Formula & Symmetry & Case & Theory & Remark & Computed E_gap [eV] \\
\hline
O3-NaScO2 & - & (0001)-plane biaxial strain: +3% & HSE03 & - & 5.53 \\
VCr2AlO6 & R3 & (0001)-plane biaxial strain: +1% & DFT-PBE & not the ground state & 0.20 \\